Computed values

crystal & case & method & remark & enthalpy of formation [eV atom⁻¹] \\
\hline
WMoS4 & sheet & r2SCAN & doubtful: it includes the strain energy of another functional's geometry & -0.96 \\